First-principles data

| compound | space group | case | functional | remark | equilibrium activation energy for diffusion by the Rh vacancy mechanism, relative to its most stable site (Rh-rich limit) [eV] | activation energy for Rh-vacancy-mediated diffusion at equilibrium under Al-rich conditions, referenced to the most stable site [eV] |
|---|---|---|---|---|---|---|
| RhAl | Pm-3m | dissolved Ti, rich limits set by the pure elements or spontaneous vacancies, ignoring other compounds | DFT-r2SCAN | this method missed its lab check; this route is in doubt | 9.07 | 3.72 |